r2SCAN+rVV10 predicts that IrCaBa2 (Immm) has a Vzz(Ir) of 11.7 ×10²¹ V/m², an asymmetry parameter of the electric field gradient at Ir of 0.30, an Ir NQCC (absolute value) of 232 MHz and a highest-frequency Ir NQR line of 118 MHz.
hybrid DFT (HSE06) gives V_B in Al2SnB2O6F2 (I4_1/amd) (remark: further charges may be stable) a (-/+) defect level above the top of the valence band of 1.32 eV.
r2SCAN + SOC predicts that Fe2LiNaP2 (P4mm) has a MAE per unit volume of 0.019 MJ/m³ and a magnetic anisotropy energy (MAE) of 0.0057 meV per magnetic atom.
r2SCAN+rVV10 gives HgNa4Br4 (I4/m) a Vzz(Hg) of -2.14 ×10²¹ V/m² and an asymmetry parameter of the electric field gradient at Hg of 0.00.
r2SCAN + SOC predicts that Y4N2Se2S (C2/m) has a S_undoped(900 K) with DOS scattering of -82 uV/K.
r2SCAN+rVV10 shifted to the HSE06 gap gives C28H22Br4O4 (P-1) a n(589 nm) of 1.62.
DFT (r2SCAN) predicts that Ga3Ir2RhTi3 (P-62m) has a Vzz(Ir) of 22.6 ×10²¹ V/m², an asymmetry parameter of the electric field gradient at Ir of 0.00, an Ir NQCC (absolute value) of 446 MHz and a highest-frequency Ir NQR line of 223 MHz.
r2SCAN+rVV10 gives NpSm2K2Se6 (C2/m) (remark: 4f levels left out) a ΔEf with SOC of -1.907 eV/atom.